Simulation summary

With r²SCAN+rVV10, we obtain for a C atom (bonded to 3 H and O) of intact adsorbed SiMe3(OMe) on clean Ru(0001) surface (coverage 0.99 per nm²) a shortest C–H bond of 1.09 Å, a distance from C to its farthest bonded H neighbor of 1.10 Å, a carbon–oxygen bond length of 1.44 Å and a height z (z = 0 at the top heavy atom of the adsorbate-free surface) of 2.8 Å. With r²SCAN+rVV10, we obtain for a C atom (bonded to 3 H and N; one of 6 alike) of intact adsorbed Ga(NMe2)3 on (101) surface of α-cristobalite SiO$_{2}$ with a single-silanol density of 4.9 nm⁻² (coverage 0.61 per nm²) (remark: at best metastable, as a reacted form is lower) a shortest C–H bond of 1.09 Å, a distance from C to its farthest bonded H neighbor of 1.10 Å, a carbon–nitrogen bond length of 1.45 Å and a height z (z = 0 at the top heavy atom of the adsorbate-free surface) of 3.9 Å.